Simulation summary

crystal & space group & case & method & result \\
\hline
CoFeSi & P3m1, #156 & +2% (11$\bar{2}$0) biaxial strain & GGA-PBEsol & lattice parameter a 3.945 Å; c lattice constant 4.909 Å; mass per unit volume 7.301 g/cm³; average nearest-neighbor distance 2.357 Å; shortest Co nearest-neighbour distance 2.333 Å; longest Co bond length in the first coordination shell 2.920 Å \\
La2YO2 & I4/mmm & +1.2% uniaxial strain along [100] & HSE & mean density of states in a window of roughly ±0.2 eV centred on E$_F$ 0.754 states/eV per atom \\